Formula  Space group  System  Theory  Result
K$_2$NiBr$_6$  #225  -  r2SCAN+U+rVV10  L* value 42; CIE 1976 a* coordinate -12; colour coordinate b* -12; CIE 1976 a,b chroma 17
Th$_6$Sb$_3$AsP$_2$  #12  -  r2SCAN+rVV10  Th 6d projected DOS at the Fermi level (states/eV per Th atom) 0.45; Th 5f projected DOS at the Fermi level (states/eV per Th atom) 0.22; Sb 5s projected DOS at the Fermi level (states/eV per Sb atom) 0.002; Sb 5p projected DOS at the Fermi level (states/eV per Sb atom) 0.078; As 4s projected DOS at the Fermi level (states/eV per As atom) 0.003; As 4p projected DOS at the Fermi level (states/eV per As atom) 0.047
K$_3$Be$_2$PaO$_6$  #164  -  r2SCAN meta-GGA  m$_e$* 6.50 m_0
Ag2HgSnTe2Se2  C2  -  r2SCAN+rVV10  K 36.1 GPa
KFePt$_3$O$_8$  #8  -  r2SCAN meta-GGA  size of the spin moment per iron atom with spin-orbit interaction included 3.80 Bohr magnetons
ZrIrSi  #62  -  r2SCAN meta-GGA  Re ε$_r$ at 633 nm wavelength 8.1; imaginary dielectric function ε$_2$(633 nm) 22
LaCeAg$_2$O$_2$Te$_2$  #99  -  r2SCAN shifted to the HSE06 gap  calculated E$_{onset}$ − E$_g$ 0.14 eV; photon energy at which the direct absorption coefficient reaches 10 μm⁻¹ 3.97 eV; absorption coefficient at 589 nm from direct transitions 0.00 per μm; ideal PCE at 0.5 μm absorber thickness (direct transitions only) 7.7 %
GdSn3  Pm-3m  155Gd Mössbauer spectrum  r2SCAN meta-GGA  isomer shift δ at the Gd site referred to a source embedded in SmPd$_3$ 0.65 mm/s; quadrupole coupling eQV_zz at the Gd site -0.03 mm/s
CsCu2TaSe4  Ama2  -  r2SCAN+rVV10  magnitude of the Ta quadrupole coupling constant 432 MHz; highest Ta NQR frequency 92.6 MHz
zinc succinate  #5  -  r2SCAN meta-GGA  single-crystal elastic constant C11 59.2 GPa; single-crystal elastic constant C12 23.8 GPa; single-crystal elastic constant C13 27.5 GPa; single-crystal elastic constant C22 19.7 GPa; single-crystal elastic constant C23 12.6 GPa; single-crystal elastic constant C33 44.5 GPa
RuRhSi$_2$  #8  -  r2SCAN meta-GGA  avg. Bader charge (Ru) -0.73 e; avg. Bader charge (Rh) -0.82 e; avg. Bader charge (Si) 0.77 e
TaPtTe$_5$  #63  -  r2SCAN+rVV10  DOS at the Fermi level 0.20 per eV per atom